Formula & Symmetry & System & Theory & Result \\
\hline
tetragonal BaAg$_{2}$O$_{2}$ & I4$_{1}$/amd & - & WC & average volume per atom 18.1 Å³ per atom \\
Zr2Ta2NbCo & C2/m & +2% uniaxial strain along [001] & DFT-r2SCAN & largest Zr–ligand distance in the first coordination shell 3.400 Å; average strain perpendicular to the loading direction -0.637 % \\
tetragonal V$_{2}$TaIr$_{9}$ & P4/mmm & - & SevenNet-0 (machine-learned potential) & average volume per atom 14.5 Å³ per atom \\
monoclinic Ta$_{8}$Nb$_{2}$Pd & C2/m & - & vdW-DF3-opt1 & near-Fermi-level density of states (DOS, window half-width ≈ 0.4 eV) 0.985 states/eV per atom \\